First-principles data

GeSb2Se4 in I-4m2, No. 119 by rev-vdW-DF2 (remark: doubtful: it includes the strain energy of another functional's geometry) -> formation energy per atom -0.18 eV atom⁻¹